DFT results

gas-phase negative ion formation via e⁻ + RuO<sub>2</sub>Br<sub>2</sub> → RuOBr<sub>2</sub> + O⁻ by ωB97M-V//ωB97X-D3(BJ) (remark: not checked against measurements; unsure, as CCSD(T) disagrees; a ground state's spin is unsure) -> thermochemical onset at 0 K 2.05 eV
gas-phase dissociative ionization e⁻ + CoCl2(NHMe2) → CoCl(NHMe2) + Cl⁺ + 2 e⁻ by ωB97M-V//ωB97X-D3(BJ) (remark: not checked against measurements) -> thermochemical onset at 0 K 16.73 eV
the gas-phase dissociative ionization e⁻ + HfF3(NH2) → HfF2(NH2) + F⁺ + 2 e⁻ by ωB97M-V//ωB97X-D3(BJ) (remark: not checked against measurements) -> thermochemical onset at 0 K 24.36 eV
gas-phase dissociative ionization e⁻ + SiMe2(NEtMe) → SiMe(NEtMe)⁺ + CH3 + 2 e⁻ by ωB97M-V//ωB97X-D3(BJ) (remark: not checked against measurements) -> thermochemical onset at 0 K 9.44 eV
gas-phase dissociative ionization e⁻ + GeCp(OH) → Ge(OH)⁺ + Cp + 2 e⁻ by ωB97M-V//ωB97X-D3(BJ) (remark: not checked against measurements) -> thermochemical onset at 0 K 9.54 eV
gas-phase dissociative electron attachment e⁻ + GaMe(NEt2) → Ga(NEt2) + CH3⁻ by B2GP-PLYP-D3(BJ)//ωB97X-D3(BJ) (remark: not checked against measurements) -> thermochemical onset at 0 K 1.10 eV
Br⁻ formation from gaseous SnF<sub>2</sub>Br by electron-induced ion-pair dissociation, leaving SnF<sub>2</sub>⁺ by ωB97M-V//ωB97X-D3(BJ) (remark: not checked against measurements) -> thermochemical onset at 0 K 8.82 eV
the gas-phase dissociative ionization e⁻ + AsCl2(NHMe) → AsCl2 + NHMe⁺ (rearranged) + 2 e⁻ by r²SCAN-D4//ωB97X-D3(BJ) (remark: not checked against measurements) -> thermochemical onset at 0 K 8.76 eV
the gas-phase dissociative electron attachment e⁻ + NbCl4(NHMe) → NbCl3(NHMe) + Cl⁻ by r²SCAN-D4//ωB97X-D3(BJ) (remark: not checked against measurements) -> thermochemical onset at 0 K -0.34 eV
the gas-phase dissociative ionization e⁻ + TMDSO → CH3SiHOSiH(CH3)2⁺ (rearranged) + CH3 + 2 e⁻, parent molecule: 1,1,3,3-tetramethyldisiloxane by ωB97M-V//ωB97X-D3(BJ) (remark: not checked against measurements) -> thermochemical onset at 0 K 10.08 eV
gas-phase negative ion formation via e⁻ + C<sub>2</sub>H<sub>5</sub>Br → C<sub>2</sub>H<sub>5</sub> + Br⁻, parent molecule: bromoethane by B2GP-PLYP-D3(BJ)//ωB97X-D3(BJ) (remark: not checked against measurements) -> thermochemical onset at 0 K -0.36 eV
gas-phase dissociative electron attachment e⁻ + WOF4(OMe2) → WF4(OMe2)⁻ (as loosely held pieces) + O by PBE0-D3(BJ)//ωB97X-D3(BJ) (remark: not checked against measurements) -> thermochemical onset at 0 K 5.70 eV